Calculations on the (100) surface of NdIrSi3 (I4mm) (4.2 Å film) with DFT (PBEsol) yield a density of electronic states g(E) within roughly 0.2 eV on either side of the Fermi level of 1.252 states/eV per atom, a DOS spin polarization near EF of 58.98 % and a maximum site-projected spin moment of 3.281 Bohr magnetons.

Calculations on C3 Hf1 Zr2(10-10) surface (P-3m1, trigonal) (8.5 Å film) with hybrid DFT (HSE06) (remark: doubtful: it includes the strain energy of another functional's geometry) yield a surface energy of 4.10 J m-2.

Calculations on Au1 Mg1 N1 Ni2 (P4/mmm, tetragonal) with DFT (PBEsol) yield a density of electronic states g(E) within roughly 0.4 eV on either side of the Fermi level of 0.668 states/eV per atom, a shear modulus (VRH average) of 58.52 GPa, an E_Hill of 157.6 GPa, an elastic stiffness constant C11 of 282.8 GPa, an elastic stiffness constant C12 of 184.4 GPa and an elastic stiffness constant C13 of 94.98 GPa.

Calculations on the (100) surface of NaAcPb2S4 (I4/mmm) (8.9 Å film) with BEEF-vdW (remark: doubtful: it includes the strain energy of another functional's geometry) yield a surface energy of 0.41 J m-2.

With hybrid DFT (HSE06), we obtain for the (11-20) surface of TiSe (P-6m2) (10.1 Å film) a work function of 3.64 eV.

With DFT (r2SCAN), we obtain for Ga substituting for Au (GaAu) in Au2 Pd3 Sn2 (C2/m, monoclinic) (1 in 8) an a-axis length of 8.991 Å, a cell length b of 4.143 Å, a lattice parameter c of 6.761 Å, a mean dopant–neighbour distance over the 12 closest atoms of 2.953 Å and a per-atom volume change ΔV/V0 of 0.678 %.

With DFT (PBEsol), we obtain for Al2 Ir1 Ru3 Ta2(110) surface (P4mm, tetragonal) (4.3 Å film) a work function of 4.72 eV.

Calculations on Ag substituting for Cu in ZrCuGeAs (P4/nmm) (1 in 8) with hybrid DFT (HSE06) yield a density of electronic states g(E) within roughly 0.4 eV on either side of the Fermi level of 0.128 states/eV per atom.